Computed values

- CuAl2 (I4/mcm), La migration by the vacancy mechanism, on Al's site, paired with a vacancy of Al: DFT-r2SCAN magnetic moment of La (at the transition state) 0 μB, relaxation volume (at the transition state) 17.7 Å³, shortest La-Cu distance (at the transition state) 2.93 Å, shortest La-Al distance (at the transition state) 2.97 Å
- bare m-WO₃(001) surface, ordered monolayer of the carboxylic acid C7HF5O2 (R-COOH → RCOO* + H*, R = pentafluorophenyl, H* on a surface anion): rev-vdW-DF2 (remark: not checked against measurements; a small difference, which magnifies errors; at one density or more, protons moved, so the layer isn't quite the equation's product) reaction energy per added molecule (on going from 1.84 to 3.69 per nm², negative if favourable) -1.4 eV
- a-Ta₂O₅ (4.7 OH/nm²), surface O atom (bonded to H and Ta, and to Hf of the adsorbate; donating an H bond to O; 1.1 Å below the adsorbate-free surface's top heavy atom) beside the adsorbed product of the step O-Hf(NEtMe)3* + H2O → O-Hf(NEtMe)2(OH)* + HNEtMe (earlier: Hf(NEtMe)4 binds at O-H and loses NEtMe as HNEtMe), coverage 0.79 per nm²: PBEsol ΔSCF on r2SCAN+rVV10 geometries (remark: its lab check passed, but had no case like this; one small patch, and a learned potential made the glass; the surface is metastable, as it has a lower form; the product may have lower forms) core-level O 1s binding energy (from the vacuum level of the adsorbate-free surface, calibrated to one measured line) 536.34 eV, core-level O 1s binding-energy shift (relative to the substrate's own line) 1.00 eV
- amorphous TeO2, reaction Te-O + H2O → Te-OH + H-O of one molecule with one Te-O bond, at one 2.13 Å bond picked as typical, with the attacked Te bonded to 4 O, and the leaving O to 2 Te at an angle of 132° to the bond: rev-vdW-DF2 on r2SCAN+rVV10 geometries (remark: barely checked against measurements; a learned potential made the glass; probably about 0.2 eV too low, to judge by coupled cluster on molecules) transition-state energy (relative to the free gas and the empty glass) 1.22 eV
- adsorbate-free W (110) facet, O atom (bonded to S, and to W of the surface) of intact adsorbed MeSO3H, coverage 0.88 per nm²: r2SCAN ΔSCF on r2SCAN+rVV10 geometries (remark: its lab check passed, but had no case like this; at best metastable, as a reacted form is lower) core-level O 1s binding energy (from the Fermi level, calibrated to one measured line) 532.63 eV
- C (Fd3̄m), Al_C–Al_C complex, charge +1, spin 1/2, about Cs symmetry, nucleus: C with 4 C at 1.50 to 1.56 Å, 1.5 Å from the atom with the most spin: DFT-HSE06 principal ¹³C hyperfine value (smallest in size) -8.96 MHz, principal ¹³C hyperfine value (middle in size) -13.6 MHz, principal ¹³C hyperfine value (largest in size) -14.8 MHz, core-polarization part of the isotropic ¹³C hyperfine coupling -0.13 MHz
- bilayer of a-Al₂O₃ on top of a-InGaZnO₄, O atom (bonded to 1 H at 0.96 Å, 1 Ga at 2.17 Å, 1 Zn at 2.19 Å and 1 In at 2.28 Å; bonded to the added H; 1.0 Å into the amorphous InGaZnO4 from the interface) at an O vacancy with added H and F (charge +2; 0.1 Å into the amorphous Al2O3 from the interface) in a stack: r2SCAN ΔSCF on HSE06 geometries (remark: atoms' shifts narrowly missed their lab check; one small model of the interface; includes a wider rearrangement of the stack) core-level O 1s binding-energy shift (relative to the mean line inside the amorphous InGaZnO4 without the defect) 2.04 eV
- bare (0001) face of low quartz (SiO₂) terminated by siloxane groups, reaction GaMe3 → GaMe2* + Me* (dissociative adsorption), 1.44 nm² cell: HSE06-D3(BJ)//r2SCAN+rVV10 with a ωB97M-V cluster correction (remark: not checked against measurements; another bond may react more easily; may be largely strain) reaction energy (from the separated reactants to the product) 2.19 eV
- cyclo[CH2CH2CH2CH2CH2CH2] adsorbed on Rh(100): optB88-vdW//rev-vdW-DF2 (remark: the same calculation in rev-vdW-DF2 missed its lab check on binding energies) harmonic free energy of adsorption at 10 Pa (200 °C) 0.22 eV, harmonic free energy of adsorption at 10 Pa (300 °C) 0.45 eV, harmonic free energy of adsorption at 10 Pa (400 °C) 0.67 eV
- In on the As site near the interface of HfO₂ on In-terminated InAs(001), 1.1 Å into the InAs from interface 2, the lower cation-terminated (001) face of InAs against HfO2, at a site bonded to 4 In: HISS (remark: one site in one model; includes a wider rearrangement of the stack; not converged with the cell's size; its depth differs with its charge; the same calculation in HSE06 missed its lab check) effective correlation energy U (charge +2) 0.44 eV, effective correlation energy U (charge +1) -0.16 eV
- the reaction Co(iPr-dad)* → Co(CH3CH(CH3)NCHCNCH(CH3)CH3)* + H* on Co/Si-terminated CoSi2(110), iPr-dad: 1,4-diisopropyl-1,4-diazabutadiene: optB88-vdW//rev-vdW-DF2 (remark: this method puts whole depositions too far uphill) reaction energy (each species adsorbed separately) 0.28 eV
- clean InN(10-10), reaction H2O(g) → OH* + H* (dissociative adsorption; OH goes to the In atom and H to the N atom) at two top atoms that face each other across a trough (bare In and bare N), 1.61 nm² cell: rev-vdW-DF2//r2SCAN+rVV10 (remark: not checked against measurements) adsorption energy before reaction (negative if bound) -0.72 eV, reaction energy (from the separated reactants to the product) -1.86 eV
- gas-phase TS for protolytic formation of MoO(OOH)F₃ from MoOF₄ and H₂O₂ with release of HF, singlet path: ωB97X-D3(BJ) magnitude of the imaginary frequency 638 cm-1, total Hirshfeld charge on the first reactant's atoms -0.04 e
- bilayer of H-MoSTe (Te-Mo-S from the bottom) on H-MoSTe (S-Mo-Te from the bottom) in AbA CbC stacking, sites lettered from the bottom, anions in capitals: HSE06 on r2SCAN+rVV10 geometries (remark: not checked against measurements) valence band maximum relative to the vacuum above (at Γ) -6.314 eV, share of the valence band maximum on layer 1 from the bottom 50 %, share of the valence band maximum on layer 2 from the bottom 50 %, conduction band minimum relative to the vacuum above (at 0.59 of the way from Γ to K) -4.879 eV, share of the conduction band minimum on layer 1 from the bottom 50 %, share of the conduction band minimum on layer 2 from the bottom 50 %
- interstitial oxygen near the interface between amorphous HfO₂ and the underlying amorphous SiO₂, 4.0 Å into the amorphous SiO2 from interface 1, bonded to 2 O at charge +2, bonded to 3 Hf at charge -2: DFT-HSE06 (remark: one site in one model; a metastable level; the defect moves or rebonds away from this site; not converged with the cell's size; its depth differs with its charge; this method missed its lab check; includes rebonding) vertical level above valence band of amorphous HfO2 (charge -1 to -2) 3.41 eV, relaxation energy after the vertical transition (charge -1 to -2) 2.26 eV, mass-weighted displacement ΔQ between the charge states (-1/-2) 9.3 amu^½ Å
- Al₂O₃/Al₀.₂₅Ga₀.₇₅N(0001), O atom (bonded to 2 Al at 1.84 to 1.87 Å and 1 Ga at 1.85 Å; 3.0 Å from the defect's centre; 0.8 Å into the amorphous Al2O3 from the interface at the Ga face (0001) of Al0.25Ga0.75N) at a Ga dangling bond (backed by three N) with added OH (charge 0; 0.3 Å into the amorphous Al2O3 from the interface at the Ga face (0001) of Al0.25Ga0.75N) in a stack: PBEsol ΔSCF on HSE06 geometries (remark: atoms' shifts narrowly missed their lab check; one small model of the interface; the glass has partly ordered) core-level O 1s binding-energy shift (relative to the mean line inside the amorphous Al2O3 without the defect) -0.27 eV, initial-state part of the O 1s shift (relative to the mean line inside the amorphous Al2O3 without the defect) 0.08 eV, final-state (screening) part of the O 1s shift (relative to the mean line inside the amorphous Al2O3 without the defect) -0.35 eV